Calculated properties

Compound; Functional; Remark; Result
hexagonal BaNiO3 (10-10)/cubic BeS (110); r2SCAN+rVV10 with HSE06 band edges; -; "valence offset (film less substrate) -0.239 eV; conduction offset (film less substrate) -1.12 eV"
orthorhombic Sc2Se3 (001)/tetragonal CuInS2 (110); r2SCAN+rVV10 with HSE06 band edges; -; "valence offset (film less substrate) 0.0642 eV; conduction offset (film less substrate) 0.125 eV"
P4/nmm PrOI(001) on P4mm BaTiO3(100), fit 2; r2SCAN+rVV10 with HSE06 band edges; 4f levels left out; "valence offset (film less substrate) 0.635 eV; conduction offset (film less substrate) 1.67 eV"
hexagonal Sr (0001)/tetragonal Nb5Si3 (100) stack; r2SCAN+rVV10; -; "work of separation 2.01 J/m²; shortest distance across 3.04 Å; contact potential -1.49 eV"
monolayer ZrNBr stacked on monolayer SnS; r2SCAN+rVV10 with HSE06 band edges; this method failed a lab check: barrier for holes; hole barrier from the lower sheet into the upper 1.94 eV
tetragonal TiAl (110)/cubic SrO (100) stack; r2SCAN+rVV10; -; "shortest distance across 1.90 Å; interface dipole 3.36 eV"
hexagonal Pd2Ge (10-10)/rhombohedral Pt3Te4 (0001) stack; r2SCAN+rVV10; -; "work of separation 1.47 J/m²; shortest distance across 2.62 Å; contact potential -0.0893 eV"
P63/mmc Zr(0001) on F-43m InSb(111)A; r2SCAN+rVV10; -; shortest distance across 2.94 Å